Simulation summary

zinc metagermanate (ZnGeO3) (C2/c)
functional: DFT (r2SCAN)
mean Zn on-site force constant: 144 N/m
mean Ge on-site force constant: 566 N/m
mean O on-site force constant: 258 N/m

AgTaWO6 (R3)
functional: DFT (r2SCAN)
mean Ag on-site force constant: 60 N/m
mean Ta on-site force constant: 466 N/m
mean W on-site force constant: 612 N/m
mean O on-site force constant: 230 N/m